MgFeO2 [R-3m], -0.8% biaxial strain in the (0001) plane; PET-OMat-S (machine-learned potential); energy relative to the unstrained cell: 1.156 meV/atom; mean in-plane stress, positive in tension: -2.304 GPa
In2Ga2P3Sb [Amm2, orthorhombic], +2% biaxial strain in the (010) plane; MACE-MPA-0 (machine-learned potential); energy relative to the unstrained cell: 7.131 meV/atom; mean in-plane stress, positive in tension: 2.196 GPa
TiW [Pm-3m], -1% biaxial strain in the (001) plane; PET-OMAD-S (machine-learned potential); energy relative to the unstrained cell: 1.111 meV/atom; mean in-plane stress, positive in tension: -1.245 GPa
Li2TiSiO5 [P4/nmm, tetragonal], -0.75% biaxial strain in the (001) plane; PET-OMat-S (machine-learned potential); energy relative to the unstrained cell: 0.833 meV/atom; mean in-plane stress, positive in tension: -1.697 GPa